First-principles data

Compound  Symmetry  Functional  Onset of direct absorption at 1 per μm [eV]  Computed onset above band gap [eV]  Onset of direct absorption at 10 per μm [eV]  Direct absorption at 589 nm [per μm]  Efficiency of an ideal solar cell 0.5 μm thick by direct absorption [%]
orthorhombic Mg(HF2)2  Fddd  r²SCAN shifted to the HSE06 gap  10.12  0.21  10.73  0.00  0.0
monoclinic SrCa2MgBr8  P2/m  r²SCAN+rVV10 shifted to the HSE06 gap  5.43  0.12  6.25  0.00  0.0
triclinic K4CuSi2O7  P-1  r²SCAN shifted to the HSE06 gap  3.85  0.01  5.17  0.00  0.1
triclinic La4Ti5Te3O24  P1  r²SCAN shifted to the HSE06 gap  3.33  0.07  4.34  0.00  1.8
tetragonal Sr3Sc2O6  I4/mmm  r²SCAN shifted to the HSE06 gap  4.93  0.88  5.94  0.00  0.0
triclinic Ba2GaHP4O14  P-1  r²SCAN shifted to the HSE06 gap  7.98  0.68  8.47  0.00  0.0
Sr2MgUO6  P21/c  r²SCAN shifted to the HSE06 gap  4.91  0.87  5.01  0.00  0.0
Na2Ag2TiS4  I-42m  r²SCAN+rVV10 shifted to the HSE06 gap  3.01  0.28  3.45  0.00  4.1
monoclinic C2H5ClN6PbS  P21/c  r²SCAN+rVV10 shifted to the HSE06 gap  4.17  0.04  4.34  0.00  0.0
FrLaS2  R-3m  r²SCAN+rVV10 shifted to the HSE06 gap  3.46  0.18  3.73  0.00  1.3
Pb2(OH)2BrCl  Cm  r²SCAN shifted to the HSE06 gap+SOC  3.25  0.04  4.00  0.00  2.4
rhombohedral K2U(BO3)2  R-3m  r²SCAN+U shifted to the HSE06 gap  3.64  0.71  5.91  0.00  0.8